DFT results

formula & space group & method & remark & largest single-site spin moment (m_max) [Bohr magnetons] \\
\hline
BiBrCaMn & Pmm2 & DFT-r2SCAN & not the ground state & 4.483 \\